When ThCr2Si2-type SrPd₂Sb₂ (I4/mmm) (+1.5% equibiaxial strain in (001)) is calculated with GGA-PBEsol, the strain normal to the (001) plane is -1.565 %. When PbSn₄Se₅ (I4/mmm) (+2.4% equibiaxial strain in (001)) is calculated with GGA-PBEsol, the strain normal to the (001) plane is -0.381 %. When PdCoSi4 (P4/mmm) (+0.75% biaxial strain in the (001) plane) is calculated with GGA-PBEsol, the strain normal to the (001) plane is -1.098 %. When LaB₁₂Pb (P4/mmm) (-2% equibiaxial strain in (001)) is calculated with GGA-PBEsol, the strain normal to the (001) plane is 0.321 %. When Sr2MnO4 (I4/mmm) (-0.8% biaxial strain in the (001) plane) is calculated with GGA-PBE, the strain normal to the (001) plane is 0.546 %. We ran GGA-PBE on NbZrCrN₃ (I4mm) (+0.5% equibiaxial strain in (001)) and found that its strain normal to the (001) plane is -0.337 %. When tetragonal silver mercury iodide (+2.4% equibiaxial strain in (001)) is calculated with GGA-PBEsol, the strain normal to the (001) plane is -3.094 %. We ran GGA-PBEsol on NbNO (I4₁md) (-1.5% equibiaxial strain in (001)) and found that its strain normal to the (001) plane is 2.386 %. We ran GGA-PBEsol on Si₅C₃Ge₂ (I-4m2) (-0.8% equibiaxial strain in (001)) and found that its strain normal to the (001) plane is 0.710 %. We ran GGA-PBEsol on Au₂PdIn (P4/mmm) (-3% equibiaxial strain in (001)) and found that its strain normal to the (001) plane is 5.268 %. When RuO₂ (ruthenium(IV) oxide) (P4₂/mnm) (-2.4% equibiaxial strain in (001)) is calculated with GGA-PBEsol, the strain normal to the (001) plane is 1.783 %. When Sr2TiSnO6 (P4mm) (+2.25% biaxial strain in the (001) plane) is calculated with LDA, the strain normal to the (001) plane is -1.520 %.